Simulation summary

ZrSnO4 (I-4m2), (100) surface, 4.0 Å film / DFT-PBEsol / calculated energy band gap 2.90 eV
tetragonal Ga2SnBi2 (I4/mmm), (101) surface plane, 11.2 Å thin film / HLE17 (remark: doubtful) / N(E) within ~0.2 eV of EF 0.491 states/eV per atom
CaAuZn3 (I4mm) / DFT-PBEsol / formation enthalpy -0.36 eV per atom
tetragonal NiAu4Zn3 (P4/mmm), neutral gold vacancy (next to 6 Au, 4 Ni and 4 Zn), 32-atom supercell, elemental reference states / DFT-r2SCAN / formation enthalpy 1.00 eV
monoclinic TaTiNb22 (C2/m) / DFT-PBEsol / calculated energy band gap 0.00 eV
Hf2SnSe6, nanosheet / DFT-HSE06 / VBM depth below vacuum 6.41 eV
TaPd6Cu5 (Cmmm) / PET-OMAD-S (machine-learned potential) / formation enthalpy -0.26 eV per atom
hexagonal MgLaAg2 (P63/mmc) / DFT-HSE06 / N(E) within ~0.4 eV of EF 0.609 states/eV per atom